Computed values

WPt5Zn4 (P4/mmm) by OFR2 => density of states within about 0.2 eV of the Fermi energy 0.338 states/eV per atom
CaZn (Pm-3m) by rev-vdW-DF2 => density of states within about 0.2 eV of the Fermi energy 0.674 states/eV per atom, average v_F 6.252 10⁵ m/s
hexagonal VCaGe₃ (No. 194), (10-10) surface, 5.3 Å thick film by HSE (remark: doubtful) => density of states within about 0.2 eV of the Fermi energy 0.356 states/eV per atom
hexagonal iridium (No. 194), (0001) surface, 4.4 Å thick film by r²SCAN => density of states within about 0.2 eV of the Fermi energy 1.413 states/eV per atom
orthorhombic GaAgSr₂ (No. 38) by HSE => density of states within about 0.2 eV of the Fermi energy 0.666 states/eV per atom, average v_F 4.892 10⁵ m/s
trigonal Al₃Co (No. 164), (10-10) surface, 14.6 Å thick film by BLYP => density of states within about 0.2 eV of the Fermi energy 0.633 states/eV per atom, spin polarization near E_F -7.88 %, largest atomic spin magnetic moment 0.596 Bohr magnetons
orthorhombic AgAu (No. 51), (001) surface, 20.0 Å thick film by vdW-DF-cx => density of states within about 0.2 eV of the Fermi energy 0.277 states/eV per atom
orthorhombic ZnCu₆Au₅ (No. 71), (001) surface, 17.7 Å thick film by GGA-PBEsol (remark: doubtful) => density of states within about 0.2 eV of the Fermi energy 0.319 states/eV per atom
rhombohedral HfSc₄N₄ (No. 166) by HSE => density of states within about 0.2 eV of the Fermi energy 0.283 states/eV per atom
Mg2Y2Cu (Ibam) by GGA-PBEsol => density of states within about 0.2 eV of the Fermi energy 0.798 states/eV per atom
tetragonal AgPd₂Hf (No. 123), (110) surface, 9.6 Å thick film by GGA-PBEsol => density of states within about 0.2 eV of the Fermi energy 0.428 states/eV per atom
trigonal CoPtGe (No. 156), (11-20) surface, 4.0 Å thick film by HSE12s => density of states within about 0.2 eV of the Fermi energy 0.331 states/eV per atom, spin polarization near E_F 24.15 %, largest atomic spin magnetic moment 2.529 Bohr magnetons
orthorhombic sodium nickel oxide (No. 59), (010) surface, 4.5 Å thick film by optB88-vdW => density of states within about 0.2 eV of the Fermi energy 0.568 states/eV per atom
cubic palladium silicide (No. 225), (110) surface, 12.0 Å thick film by r2SCAN+SOC => density of states within about 0.2 eV of the Fermi energy 0.325 states/eV per atom
LaPdGaAl (R3m), (11-20) surface, 8.5 Å film by GGA-PBEsol => density of states within about 0.2 eV of the Fermi energy 0.831 states/eV per atom
Na2Cu2CrTe4 (C2/m), (010) surface, 7.9 Å film by r2SCAN+rVV10 => density of states within about 0.2 eV of the Fermi energy 0.202 states/eV per atom, spin polarization near E_F 93.30 %, largest atomic spin magnetic moment 3.574 Bohr magnetons
RhNi3 (P63/mmc), (0001) surface, 8.2 Å film by r²SCAN => density of states within about 0.2 eV of the Fermi energy 1.156 states/eV per atom, spin polarization near E_F -76.04 %, largest atomic spin magnetic moment 1.041 Bohr magnetons
Mn₃Zr₃Ge₂Si, (10-10)-oriented film, roughly 11 angstroms thick, using the ordered phase's crystallographic axes, outermost germanium atoms replaced by lead by vdW-DF2 => density of states within about 0.2 eV of the Fermi energy 0.876 states/eV per atom, spin polarization near E_F -24.72 %, largest atomic spin magnetic moment 2.494 Bohr magnetons
URh2Ge2 (P4/nmm), (100) surface, 4.1 Å film by r²SCAN (remark: not the ground state) => density of states within about 0.2 eV of the Fermi energy 0.608 states/eV per atom, spin polarization near E_F 36.62 %, largest atomic spin magnetic moment 2.172 Bohr magnetons
trigonal Ag₂Pt (No. 164), (10-11) surface, 9.2 Å thick film by MGGAC (remark: doubtful) => density of states within about 0.2 eV of the Fermi energy 0.373 states/eV per atom
trigonal CdSb₂ (No. 164), (0001) surface, 5.5 Å thick film by HSE (remark: doubtful) => density of states within about 0.2 eV of the Fermi energy 0.610 states/eV per atom
orthorhombic uranium borocarbide (No. 63), (100) surface, 7.2 Å thick film by GGA-PBEsol => density of states within about 0.2 eV of the Fermi energy 1.395 states/eV per atom
monoclinic Pd₃Mg₂As₂ (No. 12), (100) surface, 9.5 Å thick film by GGA-PBEsol (remark: doubtful) => density of states within about 0.2 eV of the Fermi energy 0.498 states/eV per atom
hexagonal Al₃ZnSc₂ (No. 194), (10-10) surface, 4.6 Å thick film by SG4 (remark: doubtful) => density of states within about 0.2 eV of the Fermi energy 0.967 states/eV per atom
orthorhombic PdZr₂Si₂ (No. 71) by HSE => density of states within about 0.2 eV of the Fermi energy 0.444 states/eV per atom
La6GeTe5 (C2/m), (010) surface, 6.7 Å film by r2SCAN+rVV10 => density of states within about 0.2 eV of the Fermi energy 0.493 states/eV per atom
orthorhombic RuV₃ (No. 63) by HSE => density of states within about 0.2 eV of the Fermi energy 0.393 states/eV per atom
orthorhombic Bi₂LaSb₂ (No. 63), (110) surface, 8.8 Å thick film by optPBE-vdW => density of states within about 0.2 eV of the Fermi energy 0.638 states/eV per atom
orthorhombic Cd₂Ba (No. 74), (110) surface, 4.4 Å thick film by r2SCAN+rVV10+SOC (remark: doubtful) => density of states within about 0.2 eV of the Fermi energy 0.427 states/eV per atom
tetragonal GaPtNb₆ (No. 139), (100) surface, 9.5 Å thick film by r²SCAN (remark: doubtful) => density of states within about 0.2 eV of the Fermi energy 1.063 states/eV per atom
tetragonal Ba₂O (No. 129), (100) surface, 5.1 Å thick film by MS-PBEl => density of states within about 0.2 eV of the Fermi energy 1.095 states/eV per atom
tetragonal ZnBaGe₃ (No. 107) by GGA-PBEsol => density of states within about 0.2 eV of the Fermi energy 0.316 states/eV per atom